{"compound": "antipolar Pbca HfO2 (011) slab in vacuum (3 cation layers)", "system": "indices based on a 10.0 × 5.2 × 5.0 Å unit cell, bare surfaces", "method": "r2SCAN on r2SCAN+rVV10 geometries", "remark": "not checked against measurements", "relative energy of the parent bulk polymorph, referenced to bulk monoclinic P21/c [meV per cation]": 44.1}
{"compound": "unsupported (111) nanosheet comprising 5 cationic layers of orthorhombic Pca21-ZrO2", "system": "polar along c, each face carrying 3 H2O per 46 Å² surface cell", "method": "r2SCAN on r2SCAN+rVV10 geometries", "remark": "not checked against measurements", "relative energy of the parent bulk polymorph, referenced to bulk monoclinic P21/c [meV per cation]": 50.0}
{"compound": "a free-standing (112) film of 8 cation layers cut from tetragonal (P42/nmc) Hf0.5Zr0.5O2", "system": "indexed on a 3.6 × 3.6 × 5.2 Å cell, Hf and Zr in alternate planes, with 3 H2O taken up on each face per 37 Å² cell", "method": "LDA on r2SCAN+rVV10 geometries", "remark": "not checked against measurements", "relative energy of the parent bulk polymorph, referenced to bulk monoclinic P21/c [meV per cation]": 84.7}